Simulation summary

Formula & Symmetry & Case & Theory & Volume [Å³ per atom] \\
\hline
rhombohedral ordered MgSe$_{0.5}$Te$_{0.5}$ & R3m, #160 & - & DFT (PBEsol) & 29.6 \\
tetragonal lead diselenide & I4/mcm, #140 & uniaxially strained by +1.5% along [100] & PET-OMAD-S (machine-learned potential) & 26.3 \\
Rb2HgBi & Cmcm & - & SG4 & 41.0 \\
monoclinic Ba$_{2}$AuIn$_{3}$ & Cm, #8 & (001) in-plane biaxial strain of +3% & DFT (PBEsol) & 30.6 \\